DFT results

crystal  case  functional  remark  adsorption energy difference from the bare surface (positive if weaker) [eV]
CH3CH2OH adsorbed on Ru(0001) already carrying 5.9 CH3 adsorbates per square nanometre  supercell area of 1.02 nm²  optB88-vdW//rev-vdW-DF2  the same calculation in rev-vdW-DF2 missed its lab check on clean surfaces; it binds differently on the clean surface  0.19
atomic H adsorbed on Rh(211) precovered with 1.7 (MeCp) per nm²  1.78 nm² cell  rev-vdW-DF2  this method missed its lab check on clean surfaces; the layer has a lower arrangement that the search missed; the clean surface's cell may differ in width  -0.05
CH3CH2I adsorbed on Mo(110) precovered with 2.3 (EtCp) per nm²  1.75 nm² cell  rev-vdW-DF2  this method missed its lab check on clean surfaces; the clean surface's cell may differ in width  0.63
SiHCl2 adsorbed on Co/Si-terminated CoSi(100) precovered with 1.9 (EtCp) per nm²  supercell area of 1.56 nm²  rev-vdW-DF2  this method missed its lab check on clean surfaces; the clean surface's cell may differ in width  0.17
HCOOH/Ir(111) with 3.1 acac nm⁻² preadsorbed  1.61 nm² cell, acac: acetylacetonate  rev-vdW-DF2  this method missed its lab check on clean surfaces; the layer rearranges into a lower form than its reference; the layer has a lower arrangement that the search missed; the search may have missed a lower arrangement of the layer; the clean surface's cell may differ in width; it binds differently on the clean surface  0.06
atomic H on Al-terminated RuAl(100) with 13.6 H per nm² preadsorbed  supercell area of 1.61 nm²  optB88-vdW//rev-vdW-DF2  the same calculation in rev-vdW-DF2 missed its lab check on clean surfaces; the clean surface's cell may differ in width  -0.05
Al(C2H5)3(ads) on θ-CuAl2(001) (Al-term., 6.2 I/nm² preadsorbed)  supercell area of 1.46 nm²  RPBE//rev-vdW-DF2  the same calculation in rev-vdW-DF2 missed its lab check on clean surfaces; it binds differently on the clean surface  0.28
TiBr4 adsorbed on Al-terminated Al3Ti(110) precovered with 5.7 C2H5 per nm²  1.4 nm² cell  r2SCAN+rVV10//rev-vdW-DF2  the same calculation in rev-vdW-DF2 missed its lab check on clean surfaces; may include the slab's own magnetism; the program warned about an electronic state; it binds differently on the clean surface  2.06